At the r²SCAN molecular dynamics level, one impact of a neutral 5 eV F atom on pristine TiN(100) (at normal incidence, aim 0.1 Å from the highest Ti, passing 0.10 Å from Ti at depth 0.2 Å and 0.10 Å from N at depth 2.2 Å, slab at T = 0 K, depths relative to the highest host atom (positive below, negative above)) (remark: the total energy wasn't well conserved; one trajectory, not a mean) shows a ΔE_pot at 1 fs of -2.93 eV, a ΔE_pot at 7.9 fs of -4.05 eV, a ΔE_pot at 14.3 fs of -4.95 eV, a ΔE_pot at 20.6 fs of 3.86 eV, a ΔE_pot at 25.7 fs of -3.61 eV and a ΔE_pot at 35.4 fs of -1.23 eV.
According to HSE06 on r²SCAN+rVV10 geometries, zinc and silicon co-doped GaN, hexagonal BN-like polymorph with planarity enforced, 8.33% and 8.33% of cation sites respectively (epitaxial constraint: wurtzite-phase (0001), biaxial strain 0%, single quasirandom configuration, Ga40Zn4Si4N48) (remark: not checked against measurements) has a top of the valence band relative to that in the wurtzite film after aligning at the anion sites of 0.08 eV and an energy of the lowest unoccupied state measured from the wurtzite film's, with the anions as the common reference of 0.13 eV.
According to hybrid DFT (HSE06), indium on the hafnium site near the interface of a-HfO2 on a-InGaZn4O7 (interface 2, depth 0.6 Å into a-HfO2, 7 oxygen neighbors) (remark: one site in one model) has a total spin magnetisation in charge state 0 of 1 Bohr magnetons, a shortest bond distance from the In atom, to a neighbouring O, charge state 0 of 2.091 angstrom, an IAO charge on the indium atom (q = 0) of 1.11 e and a maximum Hirshfeld spin moment on a single atom (O), charge state 0 of 0.50 Bohr magnetons.
At the rev-vdW-DF2 level, the reaction Ru(CH2CHCH2)2(cod)* → Ru(CH2CHCH2)(CH2CCH2)(cod)* + H* on Ru(0001) precovered with 7.5 CO per nm² (1.59 nm² cell, cod: 1,5-cyclooctadiene) (remark: this method missed its lab check on clean surfaces' barriers; any barrier to entering the layer is left out) shows an apparent activation energy relative to the gas-phase reactant of -1.23 eV.
According to r²SCAN + one-dimensional multiphonon theory with HSE06 coupling, an Al dopant on a Ge site (Al_Ge) in α-quartz GeO2 [P3121, #152] (total spin moment of 2 μB in the +1 charge state and 1 μB in the 0 charge state, with a metastable structure in the 0 charge state) (remark: one charge would lose its carrier to a band; from an extrapolated curve; such values missed their lab check badly, and real capture can be far faster) has a σ_p(T = 300 K) for direct multiphonon capture of a hole at a defect of charge 0 of 1.2e-17 cm².
At the rev-vdW-DF2 with HSE06 band edges level, a Cr dopant on a Si site (Cr_Si) in Si2CN4 [Aea2, #41] (Δμ_i = 0 for all elements, relative to the elemental phases) (remark: not checked against measurements) shows a defect formation enthalpy with the Fermi energy at midgap of 2.87 eV and an energetically most favorable charge state, Fermi level halfway between VBM and CBM of 0.00 e.
At the r²SCAN with a full core hole level, an O atom (neighbours Zn at 1.99 Å (which has 4 O), Zn at 2.01 Å (4 O), Zn at 2.01 Å (4 O), In at 2.08 Å (4 O); 2.63 Å from the defect) at an O vacancy (charge 0; the missing O was bonded to 2 In and 1 Zn; nearest metals In at 1.6 Å, Zn at 1.6 Å, In at 2.1 Å, Zn at 2.9 Å and Zn at 3.2 Å) in amorphous indium zinc oxide with an atomic In:Zn ratio of 1:2 (remark: such values missed their lab check; a learned potential made the glass) shows a change in oxygen K-edge X-ray absorption onset energy from that of the same atom without the defect of -0.79 eV and an O K-edge absorption centroid shift relative to the same atom without the defect of -0.18 eV.
According to harmonic transition-state theory on r²SCAN+rVV10//rev-vdW-DF2, the reaction Ti(CH3CH(CH3)O)4* → Ti(CH3CH(CH3)O)3* + CH3CH(CH3)O* on Si-terminated C54-TiSi2(111) precovered with 3.3 N(CH3)2 per nm² (1.82 nm² cell) (remark: the same calculation in rev-vdW-DF2 missed its lab check on clean surfaces' barriers; only an estimate, as no saddle converged; may be too fast, as any rise to the separated fragments isn't counted) has a log10(k_f/s⁻¹) at 200 °C of -10.7, a log10(k_f/s⁻¹) at 300 °C of -7.0, a log10(k_f/s⁻¹) at 400 °C of -4.4 and a log10(reaction probability per collision from the gas) at 300 °C, site blocking by the layer ignored of -18.3.
At the r²SCAN+rVV10//rev-vdW-DF2 level, the reaction 5 HfBr4(g) + 8 SiHCl3(g) + 10 H2(g) → Hf5Si4(s) + 4 SiCl4(g) + 20 HBr(g) + 8 HCl(g) (remark: this method missed its lab check, putting depositions too far uphill) shows an electronic reaction energy ΔE_r of 27.79 eV, a reaction free energy at 200 °C with each gas at 1 bar of 22.02 eV, a reaction free energy at 300 °C with each gas at 1 bar of 20.89 eV and a reaction free energy at 400 °C with each gas at 1 bar of 19.78 eV.
According to DFT (r2SCAN), gallium at the coincidence-lattice interface of copper (111) with the tantalum-terminated (0001) face of WC-type TaN (ground-state solute site, one solute per 0.66 nm² of interface, lattice-matched at 4:3 surface cells with a 30° twist, TaN strained by -0.6% and -0.6%) (remark: an idealized interface, with no sites tried inside the TaN) has a distance between the gallium solute and its closest copper neighbor of 2.37 angstrom, a distance between the gallium solute and its closest tantalum neighbor of 2.84 angstrom, a Bader charge of solute Ga of -0.01 e and a V_Voronoi of the Ga solute of 12.5 Å3.
According to rev-vdW-DF2, Si2H6 adsorbed on Rh(111) precovered with 11.9 F per nm² (1.01 nm² cell) (remark: this method missed its lab check on clean surfaces; an adsorbed state may be short-lived; it may split as it lands) has an adsorbate binding energy (negative = attractive) of -1.01 eV.
At the PBE0-D3(BJ)//ωB97X-D3(BJ) level, gas-phase abstraction from Ga(C2H5)3 by atomic oxygen to form Ga(C2H4)(C2H5)2 and OH shows a 298 K reaction enthalpy of -63.5 kJ/mol.